{"formula": "orthorhombic nickel monosilicide", "sg": "Pnma, no. 62", "case": "niobium atoms randomly occupying nickel lattice sites, c = 6.2/100 per lattice site, or 12% relative to Ni sites only", "xc": "PBEsol", "remark": "a cell changed shape, which a film might not allow; not fully relaxed", "shortest distance from Nb to the nearest Nb [Å]": 2.57, "shortest distance from Nb to the nearest Ni [Å]": 2.52, "shortest distance from Nb to the nearest Si [Å]": 2.42, "shortest distance from Ni to the nearest Ni [Å]": 2.44, "shortest distance from Ni to the nearest Si [Å]": 2.17, "shortest distance from Si to the nearest Si [Å]": 2.41}